Calculated properties

[harmonic transition-state theory on r2SCAN+rVV10//rev-vdW-DF2] the reaction CH3C(C)CHC(CH3)CHO* → CH3C(C)CC(CH3)CHO* + H* on Ru(10-11) (remark: the same calculation in rev-vdW-DF2 missed its lab check on barriers): log10 of the forward rate constant in s⁻¹ (200 °C) = 6.9, log10 of the forward rate constant in s⁻¹ (300 °C) = 8.1, log10 of the forward rate constant in s⁻¹ (400 °C) = 8.9, log10 of the backward rate constant in s⁻¹ (300 °C, per site at unit coverages) = 3.4
[HSE06 (relaxed in HSE06)] N on O's site in amorphous In-Ga-Zn oxide (In:Ga:Zn = 2:1:2), at an O site originally bonded to Zn at 2.03 Å, Zn at 2.08 Å, In at 2.11 Å, In at 2.25 Å (remark: a learned potential made the glass; not checked against measurements, and a related check on crystals missed; the RPA puts such levels lower in energy; one site in one model; the glass itself moved as HSE06 relaxed it): transition level below conduction band (+1/-1) = 0.70 eV
[ωB97X-D3(BJ)] gaseous Si(O)H(OH), name: hydrido(hydroxo)oxosilicon: zero-point energy = 0.718 eV, lowest harmonic wavenumber = 335 cm-1, highest harmonic wavenumber = 3883 cm-1
[PW6B95-D3(BJ)//ωB97X-D3(BJ)] gas-phase formation of ZnHCl and AlH2Cl from ZnCl2 and AlH3 via ligand exchange (remark: not checked against measurements): reaction enthalpy at 298 K = -52.2 kJ/mol